Simulation summary

Crystal	Symmetry	System	Functional	Remark	Result
scandium trialuminide	Pm-3m, No. 221	L1_2 structure, uniaxial tension along [210], all other stress components relaxed	r2SCAN	-	true tensile stress (at 15% tensile strain) 12.0 GPa; true tensile stress (at 17.5% tensile strain) 12.3 GPa; true tensile stress (at 18.8% tensile strain) 12.3 GPa; true tensile stress (at 20% tensile strain) 11.4 GPa
germanium	Fd-3m, No. 227	ordered alloy with Bi on 1 of 16 Ge sites, neutral Ge15Bi supercell, space group F-43m, uniaxial tension along [111], all other stress components relaxed	RPBE	-	true tensile stress (at 15% tensile strain) 8.52 GPa; true tensile stress (at 16.2% tensile strain) 8.63 GPa; true tensile stress (at 17% tensile strain) 8.63 GPa; true tensile stress (at 17.5% tensile strain) 8.55 GPa; true tensile stress (at 18.1% tensile strain) 8.50 GPa; true tensile stress (at 18.8% tensile strain) 8.06 GPa
ZrAl3	I4/mmm	D023 structure, in tension along [100], other stresses relaxed	r2SCAN	past the first instability in r2SCAN	true tensile stress (at 12.5% tensile strain) 19.0 GPa; true tensile stress (at 15% tensile strain) 20.6 GPa; true tensile stress (at 17.5% tensile strain) 21.6 GPa; true tensile stress (at 20% tensile strain) 22.2 GPa; true tensile stress (at 21.2% tensile strain) 22.2 GPa
BeTe	F-43m	in tension along [110], other stresses relaxed	RPBE	-	true tensile stress (at 15% tensile strain) 9.22 GPa; true tensile stress (at 17.5% tensile strain) 9.87 GPa; true tensile stress (at 20% tensile strain) 10.3 GPa; true tensile stress (at 22.5% tensile strain) 10.6 GPa; true tensile stress (at 25% tensile strain) 10.7 GPa; true tensile stress (at 27.5% tensile strain) 10.7 GPa
silicon carbide	F-43m, No. 216	tensile loading in the [221] direction, uniaxial stress state	PBEsol	-	true tensile stress (at 1% tensile strain) 4.87 GPa; true tensile stress (at 2.5% tensile strain) 11.8 GPa; true tensile stress (at 5% tensile strain) 22.0 GPa; true tensile stress (at 7.5% tensile strain) 30.9 GPa; true tensile stress (at 10% tensile strain) 38.1 GPa; true tensile stress (at 12.5% tensile strain) 43.7 GPa
TiN	Fm-3m	ordered alloy with F on 1 of 8 N sites, neutral Ti8N7F cell of symmetry Fm-3m, in tension along [100], other stresses relaxed	RPBE	-	true tensile stress (at 1% tensile strain) 3.79 GPa; true tensile stress (at 2.5% tensile strain) 8.66 GPa; true tensile stress (at 5% tensile strain) 14.9 GPa; true tensile stress (at 7.5% tensile strain) 19.1 GPa; true tensile stress (at 10% tensile strain) 21.1 GPa; true tensile stress (at 12.5% tensile strain) 21.3 GPa
tungsten carbide	P-6m2, No. 187	WC-type, [2-1-10] tension under a constant hydrostatic pressure of 8 GPa, other stress components relaxed, stress and strain relative to the hydrostatic state	PBEsol	-	true tensile stress (at 1% tensile strain) 6.36 GPa; true tensile stress (at 2.5% tensile strain) 15.3 GPa; true tensile stress (at 5% tensile strain) 28.1 GPa; true tensile stress (at 7.5% tensile strain) 39.2 GPa; true tensile stress (at 10% tensile strain) 48.5 GPa; true tensile stress (at 12.5% tensile strain) 55.7 GPa
vanadium aluminum carbide	P63/mmc, No. 194	MAX phase, uniaxial tension along [2-1-10], all other stress components relaxed	PBEsol	-	true tensile stress (at 15% tensile strain) 29.5 GPa; true tensile stress (at 17.5% tensile strain) 31.5 GPa
magnesium aluminum oxide	Fd-3m, No. 227	spinel structure, tensile strain along [111], other stress components free to relax	r2SCAN	-	true tensile stress (at 1% tensile strain) 3.70 GPa; true tensile stress (at 2.5% tensile strain) 9.19 GPa; true tensile stress (at 5% tensile strain) 18.0 GPa; true tensile stress (at 7.5% tensile strain) 26.2 GPa; true tensile stress (at 10% tensile strain) 33.9 GPa; true tensile stress (at 12.5% tensile strain) 40.1 GPa
stannic oxide	P42/mnm, No. 136	rutile-type, [001] uniaxial tension, all other stress components relaxed	PBEsol	-	true tensile stress (at 15% tensile strain) 27.8 GPa; true tensile stress (at 17.5% tensile strain) 29.9 GPa; true tensile stress (at 20% tensile strain) 31.4 GPa
ZrN	Fm-3m	under a constant hydrostatic tension of 2 GPa, in tension along [111], other stresses relaxed, stress and strain counted from the hydrostatic state	r2SCAN	past the first instability in r2SCAN	true tensile stress (at 50% tensile strain) 86.9 GPa
rhodium silicide	P213, No. 198	B20 structure, uniaxial tension along [111]	r2SCAN	-	true tensile stress (at 1% tensile strain) 2.62 GPa; true tensile stress (at 2.5% tensile strain) 6.23 GPa; true tensile stress (at 5% tensile strain) 11.4 GPa; true tensile stress (at 7.5% tensile strain) 15.3 GPa; true tensile stress (at 10% tensile strain) 18.1 GPa; true tensile stress (at 12.5% tensile strain) 19.3 GPa
zinc(II) selenide	F-43m, No. 216	tensile loading in the [111] direction, uniaxial stress state	r2SCAN	-	true tensile stress (at 1% tensile strain) 1.02 GPa; true tensile stress (at 2.5% tensile strain) 2.54 GPa; true tensile stress (at 5% tensile strain) 4.98 GPa; true tensile stress (at 7.5% tensile strain) 7.17 GPa; true tensile stress (at 10% tensile strain) 9.01 GPa; true tensile stress (at 12.5% tensile strain) 10.1 GPa
copper	Fm-3m, No. 225	ordered alloy with Mo on 1 of 16 Cu sites, neutral Im-3m Cu15Mo cell, [110] uniaxial tensile loading, all other stresses relaxed to zero	PBEsol	-	true tensile stress (at 7.5% tensile strain) 4.85 GPa; true tensile stress (at 7.8% tensile strain) 4.74 GPa; true tensile stress (at 8.1% tensile strain) 4.67 GPa; true tensile stress (at 8.8% tensile strain) 4.42 GPa; true tensile stress (at 10% tensile strain) 3.55 GPa
indium(III) phosphide	P63mc, No. 186	wurtzite-type, stretched along [0001] with transverse and shear stresses relaxed to zero	PBEsol	-	true tensile stress (at 1% tensile strain) 1.13 GPa; true tensile stress (at 2.5% tensile strain) 2.79 GPa; true tensile stress (at 5% tensile strain) 5.44 GPa; true tensile stress (at 7.5% tensile strain) 7.81 GPa; true tensile stress (at 10% tensile strain) 9.86 GPa; true tensile stress (at 12.5% tensile strain) 11.4 GPa
PtAl2	Fm-3m	fluorite-type structure, in uniaxial strain normal to (100), lateral lattice held	PBEsol	-	true tensile stress (at 1.2% tensile strain) 2.14 GPa; true tensile stress (at 3% tensile strain) 5.09 GPa; true tensile stress (at 6% tensile strain) 9.45 GPa; true tensile stress (at 9% tensile strain) 13.2 GPa; true tensile stress (at 12% tensile strain) 16.4 GPa; true tensile stress (at 15% tensile strain) 19.1 GPa